compound; method; remark; result
Ru(0001)/LiAlO₂(100); r²SCAN+rVV10; this method failed a lab check: a work of adhesion's change between two substrates; "reversible work per unit area to separate the interface into two free surfaces 1.14 J/m^2; work of adhesion (limited to the metal's work of cohesion) 1.14 J/m^2; equilibrium wetting angle θeq 131 degrees"
Ni₂Ge(100) [Pnma]/SiO₂(110) [I-42d] junction; r²SCAN+rVV10; this method failed a lab check: work of separation; work per unit area to separate the interface into two free surfaces 0.30 J/m^2